GeSiO$_{4}$ [P-42$_{1}$m]; HSE06@PBE; calculated band gap 4.96 eV
K$_{3}$Rb$_{3}$H$_{4}$F$_{2}$ [C2]; r2SCAN; calculated band gap 3.95 eV
Cu$_{3}$AuS$_{2}$ [R32]; evGW0@PBEsol (remark: doubtful: the step to a band edge, which was taken from another method's bands, may not hold here); calculated band gap 1.53 eV
Ag6Co [R-3]; PBEsol; calculated band gap 0.00 eV